Calculated properties

Calculations on the reaction O-H* + acetone → O-(acetone·H)* on amorphous Al₂O₃ surface with an OH density of 7.2 nm⁻² (1.11 nm² cell, gas at 10 Pa) with transition-state theory on HSE06-D3(BJ)//r2SCAN+rVV10 (remark: r2SCAN+rVV10 missed its lab check on sticking probabilities; includes a surface proton's move; one patch of a glass that a learned potential made; the slab has a lower form; with estimated vibrations) yield a decadic logarithm of the rate coefficient in s⁻¹ for reaction out of the adsorbed state at 250 °C of 0.6.
Calculations on the reaction [C2H2O2]H* + RuO4 → [C2H2O2]ORuO2(OH)* at a full inhibitor layer of acetic acid (bound by AcOH + OH* → C2H3O2* + H2O; 0.7 per nm²) on methylated amorphous SiO2 (a model of SiOCH), with 2.8 Si-CH3 and 1.4 OH per nm² (1.45 nm² cell, gas at 10 Pa) with transition-state theory on ωB97M-V//r2SCAN+rVV10 (remark: not checked against measurements; its electronic state is in doubt; one patch of a glass that a learned potential made; the slab may have a lower form; with estimated vibrations) yield a decadic logarithm of the rate coefficient in s⁻¹ for reaction out of the adsorbed state at 250 °C of -1.5.
Calculations on the reaction MoCl5 → MoCl4* + Cl* on a-MoO₃ with 4.1 OH/nm² (Mo native oxide model) (1.46 nm² cell, gas at 10 Pa) with transition-state theory on HSE06-D3(BJ)//r2SCAN+rVV10 (remark: r2SCAN+rVV10 missed its lab check on sticking probabilities; an upper limit; from a constrained structure, not a true saddle; one patch of a glass that a learned potential made; with estimated vibrations) yield a decadic logarithm of the rate coefficient in s⁻¹ for reaction out of the adsorbed state at 250 °C of 7.3.
With transition-state theory on HSE06-D3(BJ)//r2SCAN+rVV10, we obtain for the reaction Hf(NMe2)4 → HfC8H24N4(H)* (in which the surface's O-H bond parts, with what it took from the surface in brackets; Hf(NMe2)4 = tetrakis(dimethylamido)hafnium) at a full inhibitor layer of 3-hexyne (bound by hexyne + H* → C6H11*; 2.5 per nm²), less one molecule per cell, on amorphous HfO₂ surface with an OH density of 6.7 nm⁻² (1.19 nm² cell, gas at 10 Pa) (remark: not checked against measurements; an unconfirmed saddle; one patch of a glass that a learned potential made; with estimated vibrations) a decadic logarithm of the rate coefficient in s⁻¹ for reaction out of the adsorbed state at 250 °C of 9.2.
Calculations on the reaction Ru(dmbd)(CO)3 → C9H9O3Ru* + H* (by C-H scission; Ru(dmbd)(CO)3 = tricarbonyl(2,3-dimethylbutadiene)ruthenium) at a full inhibitor layer of 3-hexyne (bound by hexyne → C6H9* + ½ H2; 3.2 per nm²) on bare Ru(0001) (1.57 nm² cell, gas at 10 Pa) with transition-state theory on rev-vdW-DF2//r2SCAN+rVV10 (remark: not checked against measurements; the inhibitors move aside, over an unknown barrier; with estimated vibrations) yield a decadic logarithm of the rate coefficient in s⁻¹ for reaction out of the adsorbed state at 250 °C of -8.5.
With transition-state theory on rev-vdW-DF2//r2SCAN+rVV10, we obtain for the reaction AcOH → C2H3O2* + H* (by C-H scission; AcOH = acetic acid) on bare (0001) face of cobalt (0.84 nm² cell, gas at 10 Pa) (remark: this method missed its lab check on sticking probabilities; with estimated vibrations) a decadic logarithm of the rate coefficient in s⁻¹ for reaction out of the adsorbed state at 250 °C of 5.7.
With transition-state theory on rev-vdW-DF2//r2SCAN+rVV10, we obtain for the reaction Mo(NtBu)2(NMe2)2 → Mo(NtBu)(NMe2)2* + NtBu* (Mo(NtBu)2(NMe2)2 = bis(tert-butylimido)bis(dimethylamido)molybdenum) at a full inhibitor layer of 3-hexyne (bound by hexyne → C6H9* + ½ H2; 3.3 per nm²), less one molecule per cell, on bare (110) face of molybdenum (1.54 nm² cell, gas at 10 Pa) (remark: not checked against measurements; a higher saddle may lie on the way; from a constrained structure, not a true saddle; the inhibitors move aside, over an unknown barrier; with estimated vibrations) a decadic logarithm of the rate coefficient in s⁻¹ for reaction out of the adsorbed state at 250 °C of -21.0.
With transition-state theory on rev-vdW-DF2//r2SCAN+rVV10, we obtain for the reaction SiH3Cl → SiH3* + Cl* (opening one of the surface's Si-Si bonds) on Si(100)-(2×1) with Cl-Si-Si-Cl surface dimers (one Cl per dimer atom) (1.18 nm² cell, gas at 10 Pa) (remark: this method missed its lab check on sticking probabilities; with estimated vibrations) a decadic logarithm of the rate coefficient in s⁻¹ for reaction out of the adsorbed state at 250 °C of -15.4.
Calculations on the reaction Mo(cht)(CO)3 → Mo(cht)(CO)2* + CO (Mo(cht)(CO)3 = tricarbonyl(cycloheptatriene)molybdenum) at a full inhibitor layer of acetic acid (bound by AcOH + NH2* → C2H3O2* + NH3; 4.3 per nm²), less one molecule per cell, on amorphous Si3N4 with 4.3 NH2 and 4.3 NH per nm² (1.16 nm² cell, gas at 10 Pa) with transition-state theory on optB88-vdW//r2SCAN+rVV10 (remark: not checked against measurements; its edge-sharing tetrahedra may be unusually reactive; one patch of a glass that a learned potential made; the slab has a lower form; with estimated vibrations) yield a decadic logarithm of the rate coefficient in s⁻¹ for reaction out of the adsorbed state at 250 °C of -3.7.
With transition-state theory on optB88-vdW//r2SCAN+rVV10, we obtain for the reaction MoO2Cl* + H2 → MoHOCl(OH)* on amorphous TiO₂ with 4.1 OH/nm², functionalized by O-H* + MoO₂Cl₂ → O-MoO₂Cl* + HCl (1.46 nm² cell, gas at 10 Pa) (remark: not checked against measurements; one patch of a glass that a learned potential made; the precursor's own reaction is doubtful; with estimated vibrations) a decadic logarithm of the rate coefficient in s⁻¹ for reaction out of the adsorbed state at 250 °C of -6.4.
With transition-state theory on optB88-vdW//r2SCAN+rVV10, we obtain for the reaction O-H* + MoCl5 → O-MoCl4* + HCl at a full inhibitor layer of aniline (bound by aniline + OH* → C6H6N* + H2O; 3.9 per nm²), less one molecule per cell, on amorphous Ta₂O₅ surface with an OH density of 4.7 nm⁻² (1.27 nm² cell, gas at 10 Pa) (remark: not checked against measurements; one patch of a glass that a learned potential made; the adsorbed precursor is ionized, so this holds only at about one per cell; the slab has a lower form; with estimated vibrations) a decadic logarithm of the rate coefficient in s⁻¹ for reaction out of the adsorbed state at 400 °C of 6.7.
With transition-state theory on optB88-vdW//r2SCAN+rVV10, we obtain for the reaction [C6H6N]* + SiH2I2 → I* + [C6H6N]SiH2I* at a full inhibitor layer of aniline (bound by aniline → C6H6N* + ½ H2; 4.5 per nm²), less one molecule per cell, on clean TiN (100) facet (1.78 nm² cell, gas at 10 Pa) (remark: not checked against measurements; with estimated vibrations) a decadic logarithm of the rate coefficient in s⁻¹ for reaction out of the adsorbed state at 400 °C of 3.7.
With transition-state theory on optB88-vdW//r2SCAN+rVV10, we obtain for the reaction Hf(OiPr)4 → Hf(OiPr)3* + OiPr* (Hf(OiPr)4 = tetraisopropoxohafnium) on bare Cu(111) (1.48 nm² cell, gas at 10 Pa) (remark: r2SCAN+rVV10 missed its lab check on sticking probabilities) a decadic logarithm of the rate coefficient in s⁻¹ for reaction out of the adsorbed state at 250 °C of 6.2.
With transition-state theory on rev-vdW-DF2//r2SCAN+rVV10, we obtain for the reaction HfCl4 → HfCl3* + Cl* at a full inhibitor layer of (dimethylamino)dimethyl(octyl)silane (bound by SiMe2(nOct)(NMe2) → SiC11H26N* + CH3*; 1.3 per nm²), less one molecule per cell, on bare (110) face of tungsten (1.48 nm² cell, gas at 10 Pa) (remark: not checked against measurements; with estimated vibrations) a decadic logarithm of the rate coefficient in s⁻¹ for reaction out of the adsorbed state at 250 °C of 12.9.
Calculations on the reaction [C6H6N]* + Ru(tmm)(CO)3 → [C6H6N]Ru(tmm)(CO)2* + CO (Ru(tmm)(CO)3 = tricarbonyl(trimethylenemethane)ruthenium) at a full inhibitor layer of aniline (bound by aniline → C6H6N* + H*; 4.5 per nm²) on bare C54-TiSi2(001) (1.57 nm² cell, gas at 10 Pa) with transition-state theory on optB88-vdW//r2SCAN+rVV10 (remark: not checked against measurements; from a constrained structure, not a true saddle; the slab has a lower form; with estimated vibrations) yield a decadic logarithm of the rate coefficient in s⁻¹ for reaction out of the adsorbed state at 250 °C of -50.0.